Compound; Space group; System; Method; Remark; Result
InAl3P4; P-43m; Fe_In, an ordered alloy, with the pure elements as reservoirs; rev-vdW-DF2 with HSE06 band edges; not checked against measurements; "formation energy with the Fermi level at midgap 1.40 eV; ground-state defect charge for E_F − E_V = E_g/2 0.00 e"
niobium monophosphide (NbP); I41md; unsupported (112) film with a thickness of 0.66 nm, made, 6 atomic layers, unlike faces with the top one Nb-terminated, with 3.4 Cl atoms/nm² adsorbed in an ordered layer on the top face, 300 K, current along [1-10]; RPBE on rescaled r2SCAN geometries; "not checked against measurements; functionals differ widely on its moments"; "width-normalized ballistic conductance 2.75 G₀/nm; ballistic conductance per unit cross-sectional area 0.323 ×10¹⁵ S/m²; area-normalized ballistic conductance relative to bulk 4.72; CRTA conductivity divided by the bulk value at identical τ 1.59; ratio of majority-spin to total ballistic conductance 61 %; G_bal/G_bal,clean along the same crystal direction 0.791"
hydroxylated (-111) face of monoclinic-phase HfO2 with singly coordinated OH at 2.3 nm⁻² and bridging OH at 2.3 nm⁻²; -; "band of the wag of H bonded to Hf and Si (mixed with the bend of OH bonded to two Hf; the lower in wavenumber of 2 such; one mode per cell) at the reacting site after the step O-H* + SiH3(NSi2H6) → O-SiH3* + disilazane, 1.3 nm² cell"; r2SCAN+rVV10; "not checked against measurements; the product may have lower forms"; per-cell infrared absorption intensity for light polarized normal to the surface 12 km/mol
4H-SiC; P63mc; F on C's site next to Si on C's site, 4H polytype, charge 0, spin 1/2, on the quasi-cubic site of C and the quasi-cubic site of C, about C1 symmetry, nucleus: F with 1 Si at 1.62 Å, part of the defect, 2.19 Å from the atom with the most spin; PBEsol on HSE06 geometries; -; net unpaired spin inside the atomic Voronoi polyhedron 0.054 electrons